First-principles data

HSE06 on r2SCAN geometries gives an O atom (bonded to 2 In and 2 Ga; 3.42 Å from the defect) at an O vacancy (charge 0; the missing O was bonded to 1 In and 2 Ga; nearest metals Ga at 1.6 Å, Ga at 1.7 Å, In at 2.0 Å, Ga at 3.0 Å and Ga at 3.3 Å) in amorphous In-Ga-Zn-O (In:Ga:Zn = 1:4:1) (remark: such values missed their lab check; a learned potential made the glass; the sign means little, as η is near 1) a ¹⁷O quadrupolar coupling constant C_Q of 2.40 MHz.